Calculated properties

* SrCaFeGeO6 (P42/mmc): PBEsol (remark: doubtful) spin polarisation in the vicinity of the Fermi level -33.15 %
* Fe9Ge (C2/m), ferromagnetic order: PBEsol spin polarisation in the vicinity of the Fermi level -1.10 %, maximum spin magnetic moment on a single atom 2.326 μB